Computed values

Formula & Symmetry & Theory & B_0 [GPa] \\
\hline
Ga5BP4Sb2 & P3m1 & PET-OMAD-S (machine-learned potential) & 71 \\